{"compound": "cubic cobalt monosilicide", "space_group": "P213, cubic", "system": "point defect Cu_Si", "method": "RPBE + defect scattering theory", "remark": "not checked against measurements; only the initial slope, as a whole at.% may add far less; may not be converged with the cell's size", "residual resistivity increase per at.% of defects, dilute limit [μΩ cm per at.%]": 329}